1. rhombohedral Al2CS (space group R3m): HSE06@PBE calculated electronic band gap 1.78 eV
2. rhombohedral Sc2In2AlN5 (space group R3m), neutral H_i, pure-element reservoirs, 40-atom supercell: PBE (remark: doubtful: it includes the strain energy of another functional's geometry) ΔEf 2.30 eV